{"formula": "BeZnSi2N4", "sg": "No. 7", "xc": "r²SCAN+rVV10", "volume [Å³ per atom]": 9.2}
{"formula": "Ga2S3", "sg": "No. 36", "case": "(010) face", "xc": "r²SCAN", "surface energy [J/m²]": 0.35}
{"formula": "AgLu7Ge4O20", "sg": "No. 1", "case": "(10-1) face", "xc": "r²SCAN", "remark": "may be polar", "surface energy [J/m²]": 1.12}
{"formula": "BaCu3Si", "sg": "Pmma", "xc": "r²SCAN", "density [g/cm³]": 5.37, "cohesive energy [eV/atom]": 3.82, "states at Fermi level [per eV per atom]": 0.452}
{"formula": "Cd2GeI6", "sg": "No. 164", "xc": "r²SCAN+D4", "density [g/cm³]": 5.34, "energy above competing phases [meV/atom]": 0}
{"formula": "MgMoO3", "sg": "P-1", "xc": "r²SCAN+U", "formation energy [eV per atom]": -2.40}
{"formula": "Th3NiPt2", "sg": "Cmcm", "xc": "r²SCAN", "bulk modulus [GPa]": 118}
{"formula": "HoB4", "sg": "No. 127", "xc": "r²SCAN", "shear modulus [GPa]": 149, "Young's modulus [GPa]": 353}
{"formula": "MoZn4In7Sn4Sb16", "sg": "P-4", "xc": "r²SCAN+rVV10", "bulk modulus [GPa]": 48}
{"formula": "ThSnGe", "sg": "Cmcm", "xc": "r²SCAN", "shear modulus [GPa]": 49, "Young's modulus [GPa]": 124}
{"formula": "cubic Laves phase YCo2", "sg": "Fd-3m", "xc": "r²SCAN", "largest atomic moment [μB]": 1.47, "magnetisation [T]": 0.50, "size of the spin polarisation at Fermi level [%]": 75, "lead of parallel spins over the best other order [meV per magnetic atom]": 35, "expt.": "YCo2 (amorphous): saturation moment per atom 1.07 μB (approximate, moment per Co atom)"}
{"formula": "ordered Mg0.5Cd0.5S", "sg": "No. 115", "xc": "r²SCAN", "volume [Å³ per atom]": 24.0}
{"formula": "TiCrN2", "sg": "No. 166", "case": "hydrogen interstitial defect (H_{i})", "xc": "r²SCAN", "binding energy of one added H atom [eV]": -2.39, "volume that one added H atom takes up [Å³]": 4.0, "change of the cell's net moment with one H atom added [μB]": -0.90}
{"formula": "Al3IrTc", "sg": "No. 107", "xc": "revTPSS", "formation energy [eV per atom]": -0.58}
{"formula": "PtPd3B2", "sg": "No. 4", "case": "(110) face, slab: large", "xc": "BEEF-vdW, on RPBE's structures", "adsorption energy of H by BEEF-vdW [eV]": -0.27, "adsorption energy of S by BEEF-vdW [eV]": -0.87, "adsorption energy of H less that of S by BEEF-vdW [eV]": 0.59}
{"formula": "Cu3HfTa3O12", "sg": "P2/c", "case": "(100) surface", "xc": "r²SCAN", "surface energy [J/m²]": 1.17}